Computed values

orthorhombic MnZrSi (space group Pnma, orthorhombic) was studied in DFT (r2SCAN), where its bulk modulus equals 128 GPa.

TiMn2Co4Sb3 (space group P3m1) was studied in DFT (r2SCAN) (remark: the magnetic order is undecided), where its largest atomic moment equals 3.68 μB, its magnetisation equals 0.00 T, its size of the spin polarisation at Fermi level equals 0.00 % and its lead of parallel spins over the best other order equals -3 meV per magnetic atom.

tetragonal SnPt<sub>2</sub>Sc<sub>2</sub>Sb (space group P-4m2, tetragonal) was studied in DFT (r2SCAN), where its density equals 9.27 g/cm³, its energy above competing phases equals -8 meV/atom, its cohesive energy equals 5.42 eV/atom and its states at Fermi level equals 0.53 per eV per atom.

Within DFT (r2SCAN), tetragonal Mn<sub>6</sub>C<sub>3</sub>Sb<sub>2</sub> (space group P4<sub>2</sub>/m, tetragonal) is found to have a shear modulus of 46 GPa and a Young's modulus of 122 GPa.

Within r2SCAN+U, triclinic La<sub>7</sub>Ni<sub>8</sub>InO<sub>32</sub> (space group P1, triclinic) is found to have a formation energy of -1.8 eV/atom.

an orthorhombic GeTa<sub>4</sub>Te<sub>4</sub>(130) slab (space group Pbam, orthorhombic) was studied in r2SCAN+rVV10 (remark: perhaps lowered by a distortion), where its surface energy equals 0.2 J/m2.

Within DFT (r2SCAN), orthorhombic Au<sub>4</sub>Pt<sub>5</sub>Pd<sub>3</sub> (space group Pmmm, orthorhombic) (remark: the magnetic order is undecided) is found to have a net magnetic moment of 0.1 μB/atom.

ordered Ba0.5Sr0.5SnSe2 (space group P2) was studied in r2SCAN+rVV10, where its net magnetic moment equals 0.0 μB/atom.

Within DFT (r2SCAN), a monoclinic Ti<sub>3</sub>Hf<sub>3</sub>N<sub>5</sub>(10-1) slab (space group Cm, monoclinic) is found to have a surface energy of 1.6 J/m2.

When YCl3 (C2/m) is measured, the density is 2.67 g/cm³. hexagonal YCl<sub>3</sub> (space group P6<sub>3</sub>/mmc, hexagonal) was studied in r2SCAN+D4, where its density equals 2.46 g/cm³.

Within RPA, on RPBE's structures, a monoclinic Ag<sub>2</sub>Pt<sub>2</sub>OsRe(001) slab (space group P2/m, monoclinic) (sites: 2) is found to have an adsorption energy of CO in the RPA of -0.08 eV.

Within r2SCAN+rVV10, an orthorhombic InCdF<sub>3</sub>(101) slab (space group Pnma, orthorhombic) is found to have an ionization energy of 5.8 eV.

tetragonal Mg<sub>2</sub>Gd<sub>3</sub>Si<sub>3</sub>O<sub>11</sub>N (space group I-4, tetragonal) was studied in DFT (r2SCAN), where its shear modulus equals 93 GPa and its Young's modulus equals 234 GPa.

Within r2SCAN+rVV10, monoclinic In<sub>3</sub>Li<sub>3</sub>SiTe<sub>4</sub>Se<sub>4</sub> (space group Pc, monoclinic) is found to have a volume of 30 Å³/atom.

Within r2SCAN+U (on a learned potential's structures, which DFT didn't relax again where its forces were small, with any size correction from that potential's own relaxations), quadruple perovskite Ti<sub>4</sub>Cu<sub>3</sub>CaO<sub>12</sub> (ion: O, by: vacancy, directions: 3) is found to have a migration barrier for O by vacancies in all three directions of 0.87 eV.

hexagonal Cr<sub>2</sub>Ti<sub>3</sub>Si<sub>3</sub> (space group P6<sub>3</sub>/mcm, hexagonal) was studied in DFT (r2SCAN), where its formation energy equals -0.6 eV/atom.

Within r2SCAN+rVV10, Cr9Te16 (space group P-3m1) is found to have a formation energy of -0.4 eV/atom.

Within DFT (r2SCAN), a monoclinic Fe<sub>3</sub>Te<sub>4</sub>(001) slab (space group C2/m, monoclinic) is found to have a surface energy of 0.0 J/m2.

orthorhombic MgCs<sub>2</sub>S<sub>3</sub> (space group Pbcm, orthorhombic) was studied in r2SCAN+rVV10, where its density equals 3.37 g/cm³, its energy above competing phases equals 60 meV/atom and its cohesive energy equals 3.39 eV/atom.

Within r2SCAN+D4, a triclinic Ta<sub>2</sub>Sb<sub>3</sub>S<sub>4</sub>(001) slab (space group P-1, triclinic) is found to have a work function of 6.0 eV.

orthorhombic SnAlWTi<sub>5</sub>O (space group Pmn2<sub>1</sub>, orthorhombic) was studied in DFT (PBEsol), where its shear modulus equals 69 GPa and its Young's modulus equals 181 GPa.

a monoclinic Mg<sub>2</sub>K<sub>4</sub>OSe<sub>3</sub>(010) slab (space group Cm, monoclinic) was studied in DFT (r2SCAN), where its surface energy equals 0.6 J/m2.

Within DFT (PBEsol), tetragonal Ga<sub>5</sub>Co<sub>2</sub>LiK (space group I4/mcm, tetragonal) (remark: the magnetic order is undecided) is found to have a net magnetic moment of 0.1 μB/atom.

monoclinic AlBO<sub>3</sub> (space group C2/c, monoclinic) was studied in hybrid DFT (HSE06), where its calculated band gap equals 8.6 eV.

trigonal Ni<sub>4</sub>NdLa<sub>3</sub> (space group P3m1, trigonal) was studied in DFT (r2SCAN), where its volume equals 26 Å³/atom.

rhombohedral Al<sub>8</sub>LaSr<sub>3</sub> (space group R3m, rhombohedral) was studied in DFT (r2SCAN), where its formation energy equals -0.3 eV/atom.

The (100) surface of Mg27Cd8SiTe36 (space group P-4m2) was studied in DFT (r2SCAN), where its surface energy equals 0.3 J/m2.

Within r2SCAN+rVV10, an orthorhombic C<sub>4</sub>N<sub>4</sub>S<sub>3</sub>(101) slab (space group Pbcn, orthorhombic) is found to have a surface energy of 0.2 J/m2.

monoclinic Ti<sub>4</sub>B<sub>2</sub>O<sub>11</sub> (space group P2/c, monoclinic) was studied in DFT (r2SCAN), where its density equals 3.75 g/cm³, its energy above competing phases equals 70 meV/atom and its cohesive energy equals 6.69 eV/atom.

Within r2SCAN+rVV10, orthorhombic OsTe<sub>2</sub> (space group Pnnm, orthorhombic) is found to have a bulk modulus of 135 GPa.

a rhombohedral Bi<sub>2</sub>PaCa(10-14) slab (space group R-3m, rhombohedral) was studied in DFT (r2SCAN), where its surface energy equals 0.5 J/m2.

Within r2SCANh, monoclinic WCu<sub>3</sub>KS<sub>4</sub> (space group P2<sub>1</sub>, monoclinic) is found to have a net magnetic moment of 0.0 μB/atom.